- wurtzite GaN, Rhᵢ defect, net spin 0 μB at charge +3 and 1 μB at charge +2: HSE06 + one-dimensional multiphonon theory (remark: from an extrapolated curve; other routes probably dominate; depends on where the coupling is taken; such values missed their lab check badly, and real capture can be far faster) electron capture cross-section σ_n at 300 K via direct multiphonon emission, defect charge q = +3 before capture 1.2e-20 cm², electron capture cross-section σ_n at 150 K via direct multiphonon emission, defect charge q = +3 before capture 3e-21 cm², electron capture cross-section σ_n at 450 K via direct multiphonon emission, defect charge q = +3 before capture 7e-20 cm², direct multiphonon rate coefficient for electron capture at T = 300 K into the defect with initial charge q = +3 3e-13 cm³/s, local Arrhenius activation energy of the electron-capture cross-section σ_n at about 300 K, trap charge +3 before capture 0.09 eV
- amorphous 1:3:6 indium-gallium-zinc oxide, Zn atom (bonded to 4 O; 3.74 Å from the defect) at an O vacancy (charge 0; the missing O was bonded to 1 In, 2 Ga and 1 Zn; nearest metals Ga at 1.7 Å, Ga at 1.7 Å, Zn at 1.8 Å, In at 2.7 Å and Ga at 3.2 Å): DFT (r2SCAN) (remark: such values missed their lab check; a learned potential made the glass) electric quadrupole interaction constant C_Q(⁶⁷Zn) 15.5 MHz, quadrupolar asymmetry 0.74
- the aqueous reaction H2O2 + GeH(GeH3)(SiH3)2 → H2O + GeH(SiH3)2(OGeH3), undissociated molecules at 1 mol/L in pure water, no explicit solvent: r2SCAN-D4/SMD//B3LYP-D4 (remark: checked against only a few measurements) Δ_rG(25 °C) -323.1 kJ mol⁻¹
- a-InGaZnO₄ (cooling rate 270 K/ps), O atom (neighbours Ga at 1.79 Å (which has 4 O), Ga at 1.82 Å (4 O), In at 2.55 Å (4 O); 2.3 Å from the defect) at an O vacancy (charge 0; the missing O was bonded to 2 In and 1 Ga; nearest metals In at 1.0 Å, In at 2.2 Å, Ga at 2.9 Å, Ga at 3.4 Å and Zn at 3.7 Å): LAK with a full core hole on r2SCAN geometries (remark: such values missed their lab check; a learned potential made the glass; the structure isn't a minimum in HSE06) O K-edge absorption onset shift relative to the same atom without the defect -1.03 eV, ΔE_centroid (O K-edge XAS, relative to the same atom without the defect) -0.17 eV
- bare Mo(110) surface, ordered monolayer of the phosphonic acid C10H6F17O3P (R-PO(OH)2 → RPO3H* + ½ H2, R = 1H,1H,2H,2H-perfluorodecyl), 2.86 molecules per nm², 1 per cell: optB88-vdW on rev-vdW-DF2 geometries (remark: this kind of calculation missed its lab check; such changes were mostly too negative; noisy by about 0.05 eV) work-function modification Δϕ due to the coating -0.82 eV
- gaseous (diethylamino)silane (SiH3(NEt2)), C atom (bonded to 3 H and C; one of 2 alike), isolated molecule: HSE06 ΔSCF on r2SCAN+rVV10 geometries C 1s ionization potential (IP, relative to vacuum, aligned to one experimental line) 290.49 eV, C 1s BE shift from C with 4 bonded H neighbors in CH₄ vapor -0.35 eV
- intermediate in the aqueous cleavage of the Hf-N bond of Hf(OH)3-NH2 (a cluster model of the oxidised surface of a nitride of Hf) by HF with H3O⁺, 3 further explicit waters, etchant at 1 mol/L, its parts already together, a path on which the metal first binds the new group; at this point: with the bond whole and a new group other than water on the metal: B3LYP-D4/C-PCM length of the Hf–N bond to the leaving group 2.378 Å, new-bond length d(Hf–F) 1.985 Å, angle between the newly formed bond and the leaving-group bond 84 °
- product complex of the gas-phase ligand exchange SiHCl3 + Al(N(CH3)2)3 → SiHCl2N(CH3)2 + Al(N(CH3)2)2Cl, singlet: PW6B95-D3(BJ)//ωB97X-D3(BJ) (remark: not checked against measurements) enthalpy change from the free reactants at 298 K -168.1 kJ mol⁻¹
- parallel-plate capacitor of wurtzite-type AlN(0001) with both V(110) plates grounded, 8 cation planes thick, bcc V strained to fit the film, abrupt single-domain model: spin-polarized r2SCAN+rVV10 on geometries relaxed without spin (remark: the same calculation in r2SCAN+rVV10 missed its lab check; includes any change in the interface's bonding) change in electron barrier height on polarisation reversal (pointing away from the electrode minus towards it) -1.12 eV
- gaseous Co(OH)⁻, quartet, anion of: hydroxocobalt: ωB97X-D3(BJ) E_ZPE 0.308 eV
- amorphous 10:1:1 indium-gallium-zinc oxide, O atom (bonded to 4 In; 3.00 Å from the defect) at an O vacancy holding one H (charge +1; as H on metal; the missing O was bonded to 3 In; nearest metals In at 1.9 Å, In at 2.2 Å, In at 2.8 Å, In at 3.3 Å and In at 3.6 Å): LAK on r2SCAN geometries (remark: such values missed their lab check; a learned potential made the glass) NQCC C_Q for ¹⁷O 1.84 MHz
- 4H-SiC (space group P6₃mc), F_C–Vac_Si complex, on the hexagonal site of Si and the quasi-cubic site of C, net spin 2 μB at charge +1 and 1 μB at charge 0, in a metastable form at charge 0: hybrid DFT (HSE06) ΔQ (+1/0) 0.84 amu^½ Å, largest atomic displacement between the +1 and 0 charge states 0.06 Å